Calculated properties

Al4Au3AgO8 (#44) was studied in AM05 (remark: doubtful: it includes the strain energy of another functional's geometry), where its excess enthalpy over a mechanical mixture of P63/mmc AgAlO2 and P63/mmc AuAlO2 equals -6.262 meV per atom.